Calculated properties

When HF-mediated Si–O bond scission in aqueous Si(OH)3-OTi(OH)3 (a molecular model of titanium silicate) (3 further explicit waters, etchant at 1 mol/L, associative path) is calculated with ωB97M-V/C-PCM//B3LYP-D4 (remark: this method missed its lab check; includes the metal's uptake of water; the metal may hold too few waters; forms with a further bridge, which can be much lower, were left out), the free energy of the product complex with respect to the isolated reactants at 25 °C is 6.4 kJ/mol.